Simulation summary

We ran r²SCAN+U+rVV10 on triclinic Fe4Sb2O(CO2)2F20 (space group #1) and found that its shear modulus is 9 GPa and its Young's modulus is 23 GPa.
We ran r2SCAN on tetragonal HfTaNb2C2N2 (space group #139) and found that its shear modulus is 188 GPa and its Young's modulus is 470 GPa.
We ran r²SCAN+rVV10 on trigonal Na2Ca2N (sodium calcium nitride) (space group #164) and found that its shear modulus is 9 GPa and its Young's modulus is 23 GPa.
When Ag3InGa2Se6 (space group I-4) is calculated with r²SCAN+rVV10, the shear modulus is 14 GPa and the Young's modulus is 38 GPa.
When orthorhombic Ta8WOsSb2 (tantalum tungsten osmium antimonide) (space group #25) is calculated with r²SCAN+rVV10, the shear modulus is 104 GPa and the Young's modulus is 269 GPa.
We ran r²SCAN+rVV10 on monoclinic Sb2SiO5 (space group #15) and found that its shear modulus is 43 GPa and its Young's modulus is 107 GPa.
We ran r²SCAN+U on triclinic AgCu4Ta3O12 (silver copper tantalum oxide) (space group #2) and found that its shear modulus is 84 GPa and its Young's modulus is 223 GPa.
We ran r2SCAN on orthorhombic Ti-Sn compound Ti3Sn (space group #63) and found that its shear modulus is 52 GPa and its Young's modulus is 137 GPa.
When orthorhombic Ba2WO5 (barium tungsten oxide) (space group #36) is calculated with r2SCAN, the shear modulus is 23 GPa and the Young's modulus is 61 GPa.
When orthorhombic GeSi2S6 (space group #43) is calculated with r²SCAN+rVV10, the shear modulus is 16 GPa and the Young's modulus is 39.4 GPa.
When orthorhombic Er-Pt-Ga compound Er4Pt3Ga (space group #25) is calculated with r2SCAN, the shear modulus is 33 GPa and the Young's modulus is 91 GPa.
When Li4Al3NbO8 (space group P63/mmc) is calculated with r2SCAN, the shear modulus is 106 GPa and the Young's modulus is 259 GPa.
We ran r2SCAN on monoclinic lanthanum niobate (space group #15) and found that its shear modulus is 33 GPa and its Young's modulus is 91 GPa.
When monoclinic La4In2O9 (lanthanum indium oxide) (space group #14) is calculated with r2SCAN, the shear modulus is 39 GPa and the Young's modulus is 104 GPa.
We ran PBEsol on triclinic CaGa3AlThN6 (space group #1) and found that its shear modulus is 57 GPa and its Young's modulus is 153 GPa.
We ran r²SCAN+U on rhombohedral Ni5O8 (nickel oxide) (space group #166) and found that its shear modulus is 75 GPa and its Young's modulus is 189 GPa.
We ran r2SCAN on orthorhombic NaCoPdO4 (sodium cobalt palladium oxide) (space group #74) and found that its shear modulus is 48 GPa and its Young's modulus is 131 GPa.
We ran r²SCAN+rVV10 on cubic potassium auride (space group #225) and found that its shear modulus is 6 GPa and its Young's modulus is 15 GPa.
When monoclinic ZnHf2Zr3Ta2O16 (space group #4) is calculated with r2SCAN, the shear modulus is 104 GPa and the Young's modulus is 270 GPa.
When monoclinic ordered Cs2SnBr1.5Cl4.5 (space group #8) is calculated with r2SCAN, the shear modulus is 5 GPa and the Young's modulus is 13 GPa.
When orthorhombic In2GeTe3 (space group #71) is calculated with r2SCAN, the shear modulus is 21 GPa and the Young's modulus is 55 GPa.
When Li7V2O6F3 (space group C2/m) is calculated with r²SCAN+U, the shear modulus is 71 GPa and the Young's modulus is 172 GPa.
When tetragonal Pt2PI (space group #115) is calculated with r2SCAN, the shear modulus is 15 GPa and the Young's modulus is 43 GPa.
We ran r2SCAN on tetragonal ScHf2N3 (scandium hafnium nitride) (space group #139) and found that its shear modulus is 188 GPa and its Young's modulus is 455 GPa.
We ran r²SCAN+U on Zn4MnO5 (space group I-4m2) and found that its shear modulus is 37 GPa and its Young's modulus is 102 GPa.
We ran r2SCAN on rhombohedral Ti-W compound TiW3 (space group #166) and found that its shear modulus is 97 GPa and its Young's modulus is 258 GPa.
When K3SbSe3 (space group P213) is calculated with r²SCAN+rVV10, the shear modulus is 10 GPa and the Young's modulus is 24 GPa.
When Mg3N2 (space group C2/m) is calculated with r2SCAN, the shear modulus is 55 GPa and the Young's modulus is 141 GPa.
When Li2Ag4Te3 (space group P21/c) is calculated with r²SCAN+D4, the shear modulus is 16 GPa and the Young's modulus is 42 GPa.
When monoclinic Ta2SiTe4 (space group #14) is calculated with r²SCAN+rVV10, the shear modulus is 26 GPa and the Young's modulus is 65 GPa.
We ran r2SCAN on tetragonal Ce2CdN2Se2 (space group #137) and found that its shear modulus is 37 GPa and its Young's modulus is 96 GPa.
When monoclinic dinickel trioxide (space group #10) is calculated with r²SCAN+U, the shear modulus is 69 GPa and the Young's modulus is 170 GPa.